Simulation summary

| crystal | space group | method | min. optical phonon freq. at Γ (imag. as negative) [cm^-1] |
|---|---|---|---|
| InAl3AsP3 | Amm2, #38 | r²SCAN | 62.12 |